First-principles data

With TASK, we obtain for C4H21NO6 in P21/m (at 0.5 GPa) a calculated energy band gap of 7.3 eV. Calculations on SnGe2SiO8 in Cmmm (-1.6% uniaxial strain along [010]) with MACE-MPA-0 (machine-learned potential) yield an energy relative to the unstrained structure of 3.301 meV per atom and a tension-positive uniaxial stress of -6.746 GPa. Calculations on C16H10ZnN4O2 in P-1 (+2.4% uniaxial strain along [100]) with rVV10 (remark: doubtful: the cell isn't fully relaxed) yield a calculated minimum vertical band gap of 2.448 eV. With LDA, we obtain for PbCdSnTe3 in P3m1 (+3.6% biaxial strain in the (0001) plane) a DOS within ~0.2 eV of E_F of 0.047 states/eV per atom. With r2SCAN, we obtain for TiNi7 in P-6m2 a spin polarization near E_F of -71.66 % and a highest spin moment of any atom of 0.715 μ_B. With r2SCAN, we obtain for CaCoF6 in R-3m a ρ of 3.784 g/cm3, an average nearest-neighbour interatomic distance of 1.928 Å, a lattice parameter a of 6.925 Å, a c-axis length of 6.751 Å and an average distance from the Ca site to its 12 nearest neighbors of 2.613 Å. With r2SCAN, we obtain for Pb4SrTe5 in R-3m (+1.6% biaxial strain in the (0001) plane) a calculated minimum vertical band gap of 1.298 eV. With HSEsol, we obtain for LaSH in P-6m2 a calculated minimum vertical band gap of 3.291 eV and a hole effective mass m_h* harmonically averaged over directions of 0.367 m_0. With LAK, we obtain for W3ZrS7Te in P3m1 (+1.6% biaxial strain in the (0001) plane) a calculated energy band gap of 0.0 eV. Calculations on krypton in P63/mmc (-1% uniaxial strain along [1-100]) with HSE06+D3 yield an effective mass of electrons of 0.52 m_0. Measurements on unstrained Kr (solid, Fm-3m) find an electron mass of 0.5 m_e (from Wannier series of methyl iodide impurity, impurity absorption spectra). With rSCAN, we obtain for KScRu2O6 in P4/mmm (at 6 GPa) a DOS within ~0.2 eV of E_F of 0.538 states/eV per atom. With SevenNet-0 (machine-learned potential), we obtain for CuCoP2O7 in C2 a G_Hill of 26.99 GPa, a VRH-averaged elastic modulus E of 73.21 GPa, a Hill-averaged Poisson ratio of 0.356, an aggregate compressional wave velocity V_P of 5.491 km/s, a polycrystalline transverse sound velocity of 2.594 km/s and a Θ_D (elastic) of 388.9 K.